DFT results

crystal	case	functional	remark	IR intensity per cell from the dynamic dipole normal to the surface [km/mol]
hydroxylated (101) face of α-cristobalite SiO₂ with 4.9 OH nm⁻² present as single silanols	band of the Si-O stretch of OH bonded to Si (3 modes per cell) at the reacting site after the step O-HfCl3* + N2H4 → O-HfCl2(NHNH2)* + HCl (earlier: HfCl4 binds at O-H and loses Cl as HCl), computational cell 1.6 nm² in area	r²SCAN+rVV10	not checked against measurements; the product may have lower forms	98